A 2D form of tantalum disulphide (TaS2) (parallel-stacked bilayer, S on top of Ta) was studied in rSCAN, where its electron work function equals 6.13 eV.

A 2D form of GeSb2Se4 (double layer, interlayer rotation 180°, Se at the Ge top site) was studied in DFT (LDA) (remark: doubtful), where its electron work function equals 5.73 eV.

Within DFT-r2SCAN, a 2D form of NbOS (double layer, interlayer rotation 180°, O at the S top site) (remark: doubtful) is found to have an electron work function of 6.11 eV.

A 2D form of Al2GeI2Pb (double layer, interlayer rotation 180°, I at the Al top site) was studied in PBE+D3(BJ) (remark: doubtful), where its electron work function equals 3.84 eV.

A sheet of GeBiSbS4 (two layers, parallel, S over S) was studied in rSCAN (remark: doubtful), where its electron work function equals 6.33 eV.

Within DFT-PBEsol, a 2D form of vanadium(IV) sulfide (VS2) is found to have an electron work function of 6.03 eV.

A 2D form of MgS3Si was studied in DFT-r2SCAN (remark: doubtful), where its electron work function equals 4.99 eV.

A 2D form of SeTeTi (parallel-stacked bilayer, Se on top of Te) was studied in DFT (LDA) (remark: doubtful), where its electron work function equals 5.01 eV.

Within DFT (LDA), a 2D form of niobium(IV) sulfide (NbS2) (bilayer, 0° twist, S atop S) is found to have an electron work function of 6.34 eV.

Within vdW-DF-cx, a 2D form of SSeTi (parallel-stacked bilayer, Se on top of Ti) (remark: doubtful) is found to have an electron work function of 5.57 eV.

A 2D form of Br2TiZr was studied in DFT-r2SCAN (remark: doubtful), where its electron work function equals 4.16 eV.

A sheet of FeBr2 (two layers, turned 180°, Br over a deeper Br) was studied in rev-vdW-DF2, where its electron work function equals 5.41 eV.

A 2D form of GST-124 (GeSb2Te4) (bilayer, parallel stacking, Te above subsurface Te) was studied in rev-vdW-DF2 (remark: doubtful), where its electron work function equals 4.41 eV.

Within PBE+D3(BJ), a 2D form of B2S2Te (bilayer, parallel stacking, S above subsurface S) is found to have an electron work function of 3.68 eV.

Within DFT (LDA), a 2D form of SeSnTe (bilayer, 180° twist, Te on top of Te) (remark: doubtful) is found to have an electron work function of 5.59 eV.

Within rev-vdW-DF2, a 2D form of GeSSb2Te3 (bilayer, 0° twist, Te atop Te) (remark: doubtful: the k-mesh, or the interpolation on it, may be too coarse) is found to have an electron work function of 4.42 eV.